Task: estimate the r2SCAN+rVV10 result for the etch step (*O)3Si(OH) + HF(g) + NH3(g) → (*O)2SiF(OH) + *OH + NH3(g) (HF breaking the Si-O back bond, with NH3 as the proton's relay) on low quartz SiO2(10-10) with 7.6 vicinal silanols per square nanometre (1.31 nm² surface cell) (remark: this method missed its lab check on barriers; a higher saddle may lie on the way; a proton is already shared or passed in the adsorbed state).
Answer: barrier height ΔE‡ above the adsorbed pre-reaction complex 1.77 eV